- ZnTe (F-43m) with a substitutional indium concentration of 1.1×10²¹ cm⁻³ (6.25% of the zinc sublattice), periodically repeated neutral impurity, at the pure host's r2SCAN+rVV10 lattice constants, SOC not included: LAK on r2SCAN geometries (remark: not checked against measurements; its carriers are neither clearly free nor bound) calculated gap between occupied and unoccupied bands of the doped supercell at the sampled k-points 0.149 eV
- diamond cubic Si in Fd-3m, As on Si's site next to Se on Si's site, charge 0, spin 1/2, about C3v symmetry: r2SCAN on HSE06 geometries (remark: probably depends on the cell's size) spin population summed over all As atoms 0.01 electrons, spin population summed over all Se atoms 0.02 electrons, spin population summed over all Si atoms 0.98 electrons
- (0001) face of 4H-SiC with one hydrogen atom bonded to every surface silicon atom, etch step (*C)Si(OH)3 + H2O(g) → *CH + Si(OH)4(g) (H2O breaking the last Si-C back bond; once the site has reacted with 2 H2O), periodic slab with a lateral area of 0.98 nm²: HSE06-D3(BJ)//r2SCAN+rVV10 with a ωB97M-V cluster correction (remark: r2SCAN+rVV10 missed its lab check on barriers; on the hexagonally stacked one of this polytype's two terraces) activation barrier relative to the adsorbed reactants 1.63 eV, transition-state energy relative to the separated reactants 1.10 eV
- the gas-phase ion-pair formation e⁻ + Ti(NCO)(NMe2)3 → Ti(NCO)(NMe2)2⁻ + NMe2⁺ (rearranged) + e⁻: B2GP-PLYP-D3(BJ)//ωB97X-D3(BJ) (remark: not checked against measurements) thermochemical threshold at 0 K 8.83 eV
- H⁺ release from aqueous [Au(C₂H₇NO)(H₂O)]⁺ to form dissolved [Au(C₂H₇NO)(OH)], ligand, in any protonation state: ethanolamine: PBE0-D3(BJ)/SMD//B3LYP-D4 with no outer waters and a literature proton hydration energy (remark: the same calculation in ωB97M-V/SMD missed its lab check; the method's mean absolute error on like measurements is 4.1 log units) pKa value at 25 °C 5.3
- MgO in Fm-3m, N on O's site next to Ti on Mg's site, charge 0, C4v symmetry: PBEsol at r2SCAN's lattice N-Ti bond distance at the defect site 1.885 Å
- amorphous In-Ga-O with In:Ga = 1:2, O atom (neighbours Ga at 1.85 Å (which has 4 O), In at 2.08 Å (5 O), In at 2.19 Å (6 O); 2.56 Å from the defect) at interstitial H (charge -1; as H on metal; nearest metals Ga at 1.5 Å, Ga at 2.8 Å, Ga at 3.0 Å, Ga at 3.3 Å and In at 3.4 Å): r²SCAN (remark: not checked against measurements; a learned potential made the glass; usually not the lowest form at this charge; without the cell's charged background, about 0.2 eV higher per unit of positive charge; with the core hole its sign may differ) initial-state ΔBE(O 1s) vs. the O mean in the defect-free film -0.34 eV, ΔEB(O 1s, initial state) with respect to the same site in the defect-free cell -0.56 eV
- beta-gallia, defect pair of H in an interstitial position and a C atom occupying an O lattice site (Hᵢ–C_O), O sublattice position coordinated by 3 Ga atoms, mean separation 1.91 Å, total spin magnetization 0 μB (charge state +1), 1 μB (charge state 0), metastable state of the +1 defect: r²SCAN (remark: one charge is never the lowest (negative U)) generalized coordinate change ΔQ, charge states +1/0 6.25 amu^½ Å, peak atomic displacement for the +1/0 charge-state pair 0.80 Å
- amorphous InGaZnO_x (In/Ga/Zn molar ratio 5/1/6), O atom (bonded to 1 In, 1 Ga and 2 Zn; 2.90 Å from the defect) at interstitial H (charge -1; as a hydroxyl; nearest metals Zn at 2.4 Å, Zn at 2.4 Å, Zn at 2.4 Å, Ga at 2.6 Å and In at 2.7 Å): r²SCAN (remark: not checked against measurements; a learned potential made the glass; it may ionize in a larger cell; metals trap two of the electrons, and in HSE06 such forms are almost never as stable as charge +1; includes a lasting rearrangement of the glass; without the cell's charged background, about 0.2 eV higher per unit of positive charge; with the core hole its sign may differ) initial-state ΔBE(O 1s) vs. the O mean in the defect-free film 0.20 eV, ΔEB(O 1s, initial state) with respect to the same site in the defect-free cell 0.01 eV
- polar o-Hf₀.₅Zr₀.₅O₂ co-doped on the cation sublattice with Ge (6.25%) and Ce (6.25%), zero external stress, random alloy modelled by one Hf₁₄Zr₁₄Ge₂Ce₂O₆₄ SQS: HSE06 on r2SCAN+rVV10 geometries (remark: not checked against measurements) calculated band gap (counting any defect levels) 4.00 eV
- clean ZrN(100), ordered monolayer of the carboxylic acid C9H18O2 (R-COOH → RCOO* + ½ H2, R = octyl): optB88-vdW on rev-vdW-DF2 geometries (remark: not checked against measurements; a small difference, which magnifies errors) differential reaction energy per molecule from 3.18 to 3.82 molecules/nm² (negative = favorable) -4.2 eV, differential reaction energy per molecule from 3.82 to 4.77 molecules/nm² (negative = favorable) -4.1 eV
- polar o-ZrO₂ co-doped on the cation sublattice with Ge (3.12%) and Ce (3.12%), zero external stress, random alloy modelled by one Zr₃₀GeCeO₆₄ SQS: HSE (remark: not checked against measurements) Hill-averaged bulk modulus 196 GPa, VRH shear modulus 98 GPa
- AlP (F-43m) with Zn on 3.12% of the Al sites (7.6×10²⁰ cm⁻³), periodic array of neutral dopants, at the undoped r2SCAN lattice, no spin-orbit coupling: r²SCAN (remark: the same calculation in HSE06 missed its lab check) optical hole mass with EF shifted rigidly in the undoped host bands to give the same hole count 0.642 m0, unscreened plasma energy of the undoped host in the rigid-band approximation at the same hole concentration 1.28 eV
- diffusion of F along a Σ9 (114)[11̄0] symmetrical tilt grain boundary in body-centred cubic Mo: r²SCAN (remark: this method missed its lab check) activation energy Q for diffusion parallel to [11̄0], incl. any defect formation 0.80 eV, activation energy Q for diffusion parallel to [221̄], incl. any defect formation 2.98 eV, activation energy difference relative to bulk diffusion, along the easiest direction 0.23 eV, Qgb,min − Q_bulk + E_seg -2.55 eV
- amorphous In-Zn-O with In:Zn = 5:1, In atom (bonded to 5 O; 3.81 Å from the defect) at an O vacancy (charge +2; the missing O was bonded to 3 In and 1 Zn; nearest metals In at 2.2 Å, In at 2.3 Å, Zn at 2.7 Å, In at 2.7 Å and In at 3.4 Å): LAK on r2SCAN geometries (remark: such values missed their lab check, which had only other elements; a learned potential made the glass; the sign means little, as η is near 1) quadrupole coupling constant C_Q of ¹¹⁵In 172 MHz
- amorphous Ga-Zn-O with Ga:Zn = 2:1, Ga atom (neighbours O at 1.82, 1.84, 1.84 and 1.90 Å; nearest metal Zn at 3.05 Å), melt-quench model no. 3, without defects: r2SCAN ΔSCF (remark: not checked against measurements; a learned potential made the glass) core-electron binding energy shift ΔCEBE of Ga 2p from the Ga mean in the defect-free film 0.03 eV